r2SCAN gives CaNi₄Au₈ intermetallic (C2/m) a cell parameter a of 10.39 Å, a lattice parameter b of 8.975 Å and a lattice parameter c of 5.245 Å.